DFT results

## Na$_2$HgSnS$_4$ [I$\bar{4}$, no. 82]
rev-vdW-DF2 results
calculated band gap: 1.4 eV

## Ca$_4$OS$_3$ [Pmn2$_1$, no. 31], [100]–[010] shear strain: +2.4%
BLYP results
calculated band gap: 3.0 eV

## Na$_2$AuBi [Cmcm, no. 63]
HISS results
calculated band gap: 0.8 eV

## NbCo$_3$S$_4$ [P$\bar{4}$3m, no. 215]
GGA-PBEsol results
remark: not the ground state
calculated band gap: 0.0 eV

## Tl$_2$LiYI$_6$ [Fm$\bar{3}$m, no. 225]
HSE results
calculated band gap: 3.4 eV

## Rb2TeCl4I2 [I4/mmm], at 4.5 GPa
HSE results
calculated band gap: 1.7 eV

## 4H-carborundum, -1% (11$\bar{2}$0) biaxial strain
PBEsol+D3 results
calculated band gap: 2.0 eV
measured: unstrained SiC (4H, P63mc): band gap 3.2 eV (298 K)

## CsLi2BiBr6 [R-3], +1% biaxial strain in the (10-10) plane
HSE03 results
calculated band gap: 4.0 eV

## CsKZrF$_6$ [P312, no. 149], -3% (10$\bar{1}$0) biaxial strain
LDA results
calculated band gap: 6.7 eV

## AsCl$_2$Br [P1, no. 1], pressurized to 4 GPa
HSE06+D3 results
calculated band gap: 2.7 eV

## Mg$_2$Cd$_3$S$_4$Se [Imm2, no. 44]
DD-r2SCANH results
calculated band gap: 3.3 eV

## Sc$_2$In$_2$AlN$_5$ [R3m, no. 160], pressurized to 2 GPa
HSE results
calculated band gap: 3.0 eV

## Sr$_2$NbO$_4$ [I4/mmm, no. 139], pressurized to 20 GPa
r2SCAN+D3(BJ) results
calculated band gap: 0.0 eV

## RbPbSbBr5Cl [P1]
HSE results
remark: doubtful: the cells may differ in a second way, such as a distortion that only some of them made, so their differences needn't come from the stated change
calculated band gap: 3.6 eV

## Ca4Po3Te [Pm-3m], +2.4% biaxial strain in the (001) plane
HSE results
calculated band gap: 2.3 eV

## GaAl$_2$As$_3$ [Imm2, no. 44], pressurized to 4 GPa
HSE results
calculated band gap: 2.0 eV

## Zr4SiGe [I422]
HSE results
calculated band gap: 0.0 eV

## CsKNaSb [P$\bar{3}$m1, no. 164], uniaxially strained by -4.5% along [11$\bar{2}$0], zero transverse strain
rSCAN results
calculated band gap: 0.8 eV

## 2H-tungsten(IV) selenide, [11$\bar{2}$0]–[0001] shear strain: +4.5%
evGW@r2SCAN results
calculated band gap: 1.5 eV
measured: unstrained WSe2 (P63/mmc): band gap 1.2 eV (indirect)

## ZrScRh$_{10}$ [C2/m, no. 12], uniaxial [100] strain of -2.25%
HISS results
calculated band gap: 0.0 eV

## BaPt$_2$Au$_3$ [Cmmm, no. 65]
HSE12s results
calculated band gap: 0.0 eV

## lithium aluminum iodide (LiAlI$_4$) [I$\bar{4}$, no. 82], -0.5% (100) biaxial strain
r2SCAN+D3(BJ)-ATM results
calculated band gap: 4.1 eV

## chromium monogermanide (CrGe) [P2$_1$3, no. 198], +1.5% (001) biaxial strain
LDA results
calculated band gap: 0.0 eV

## Ge$_2$MoSiO$_6$ [R3, no. 146]
PBEsol+SOC results
calculated band gap: 0.0 eV